DFT results

We ran DFT (r2SCAN) on Bi3SbSi6S18 (P3) (remark: doubtful: the cell and its end members may not have kept one structure) and found that its enthalpy of mixing ΔH_mix from the P63/m end members Bi2Si3S9 and Sb2Si3S9 is 1.146 meV/atom.
We ran hybrid DFT (HSE06) on BiSbSi3S9 (P6_3) (remark: doubtful: the cell and its end members may not have kept one structure) and found that its enthalpy of mixing ΔH_mix from the P63/m end members Bi2Si3S9 and Sb2Si3S9 is 1.564 meV/atom.